- intermetallic Pt<sub>5</sub>Au (space group Cmmm, no. 65): r2SCAN meta-GGA DOS within ~0.2 eV of E<sub>F</sub> 1.278 states/eV per atom
- intermetallic LaZn<sub>2</sub>GaAl (space group Imm2, no. 44), +1% equibiaxial strain in (001): DFT (PBEsol) DOS within ~0.2 eV of E<sub>F</sub> 0.297 states/eV per atom, elastic strain energy 1.118 meV per atom, mean in-plane normal stress in the tension-positive convention 1.046 GPa
- intermetallic Sc<sub>3</sub>RhPd<sub>2</sub>Ga<sub>3</sub> (space group P-62m, no. 189): HSE06 hybrid DFT DOS within ~0.2 eV of E<sub>F</sub> 0.499 states/eV per atom
- intermetallic SrPdCu<sub>4</sub> (space group P-6m2, no. 187), +0.75% equibiaxial strain in (0001): HSE06 hybrid DFT DOS within ~0.2 eV of E<sub>F</sub> 0.219 states/eV per atom
- iron manganese sulfide FeMn<sub>2</sub>S<sub>4</sub> (space group C2/m, no. 12): r2SCAN meta-GGA (remark: doubtful: the cell isn't fully relaxed) DOS within ~0.2 eV of E<sub>F</sub> 0.585 states/eV per atom, degree of spin polarisation around E<sub>F</sub> 33.82 %, maximum local spin moment 3.897 μ_B
- VSTe (space group P2/m, no. 10): r2SCAN meta-GGA DOS within ~0.2 eV of E<sub>F</sub> 0.414 states/eV per atom, degree of spin polarisation around E<sub>F</sub> 78.15 %, maximum local spin moment 1.488 μ_B
- In<sub>3</sub>As<sub>2</sub>Sb (space group Immm, no. 71): HSE06 hybrid DFT DOS within ~0.2 eV of E<sub>F</sub> 0.460 states/eV per atom
- PtAgCu2 (space group Pmm2): r2SCAN meta-GGA DOS within ~0.2 eV of E<sub>F</sub> 0.346 states/eV per atom
- Li7Cu (space group Cmmm): MS-PBEl DOS within ~0.2 eV of E<sub>F</sub> 0.364 states/eV per atom
- intermetallic SrPdNiAl<sub>5</sub> (space group Imm2, no. 44): DFT-LDA DOS within ~0.2 eV of E<sub>F</sub> 0.334 states/eV per atom
- Sn4CSi3 (space group Amm2), +0.5% biaxial strain in the (001) plane: r2SCAN meta-GGA DOS within ~0.2 eV of E<sub>F</sub> 0.085 states/eV per atom, elastic strain energy 0.400 meV per atom, mean in-plane normal stress in the tension-positive convention 0.577 GPa
- intermetallic Mg<sub>2</sub>RuCu (space group P4/mmm, no. 123), +1% equibiaxial strain in (110): HISS DOS within ~0.2 eV of E<sub>F</sub> 0.306 states/eV per atom, average electron speed at the Fermi level 6.077 10⁵ m/s, elastic strain energy 1.736 meV per atom, mean in-plane normal stress in the tension-positive convention 1.832 GPa